Computed values

## substrate-free film of 10 cation layers cut parallel to (0001) from a wurtzite-type GaN crystal (P63mc), bare surfaces
r2SCAN+rVV10 results
remark: not checked against measurements; unsure, as the film's gap is nearly or fully closed in r2SCAN+rVV10; rough
energy of an S = 1 state with respect to the S = 0 state: 0.7 eV

## HfO$_{2}$ + 6.25 at.% Al (cation basis), orthorhombic Pbca, antipolar, with 1.56% of O sites empty to balance the dopant charge, polar-phase (001) in-plane lattice, ε$_{∥}$ = +2%, this phase in its lowest-energy epitaxial orientation, single quasirandom Hf$_{30}$Al$_{2}$O$_{63}$ supercell
r2SCAN+rVV10 results
mean Bader charge on Al atoms: 2.59 e
mean Bader charge on Hf atoms: 2.73 e
mean Bader charge on O atoms: -1.38 e